Calculated properties

compound & symmetry & system & theory & D(E) averaged from about 0.4 eV below to about 0.4 eV above E$_{F}$ [states/eV per atom] \\
\hline
Mo1 N1 & P6$_{3}$/mmc & Sr-for-Mo substitution (site 1 of 2), 1/16 substitution & MVS & 0.378 \\